Na₆Fe₂(CO₃)₄(SO₄) (Fddd, no. 70) / r2SCAN+U / maximum spin moment within an atomic sphere 3.48 Bohr magnetons / mean spin splitting ⟨ΔE_s⟩ of the filled bands (topmost 1 eV) 0.021 eV / average spin splitting within 1 eV above the conduction band minimum 0.016 eV / E(best non-AM order) − E(best AM order) 0.2 meV per magnetic atom
Ba₂GdAmO₆ (Fm-3m, no. 225) / DFT-r2SCAN / calculated smallest direct band-gap energy E_g,dir 1.79 eV / calculated band gap in the presence of spin-orbit coupling 1.43 eV